Computed values

C16H18 (P21/c)
functional: r²SCAN+rVV10
conduction-band effective mass at 16° from the a axis: 1.1 mₑ
effective electron mass at 16° to the ab-plane normal: 1.9 mₑ
conduction-band effective mass along b: 2.4 mₑ

monoclinic K3NdHo2Te6 (C2/m, monoclinic)
functional: r²SCAN+rVV10
conduction-band effective mass along b: 0.41 mₑ
a-axis electron effective mass: 0.42 mₑ
effective electron mass along c*: 0.73 mₑ